low-density amorphous InGaZnO<sub>4</sub> (5.53 g/cm³), Zn atom (bonded to 4 O at 1.89 to 2.10 Å), pristine structure from quench run 7; r2SCAN with semicore states (remark: such values missed their lab check; a learned potential made the glass); quadrupole coupling C_Q of ⁶⁷Zn -20.1 MHz